Compound, System, Functional, Result
gaseous Au(NH3), name: amminegold, ωB97M-V//ωB97X-D3(BJ), Au 6s character of the added electron's orbital in the dissociated anion 98 %; r.m.s. radius of the captured electron's orbital in the anion after dissociation 2.0 Å
gaseous AuCl(NH3), name: amminechlorogold, ωB97M-V//ωB97X-D3(BJ), Au 6s character of the added electron's orbital in the dissociated anion 67 %; Cl 3p character of the added electron's orbital in the dissociated anion 17 %; Au 5d character of the added electron's orbital in the dissociated anion 4 %; excess-electron MO character beyond the occupied free-atom AO shells in the dissociated anion 10 %; r.m.s. radius of the captured electron's orbital in the anion after dissociation 2.1 Å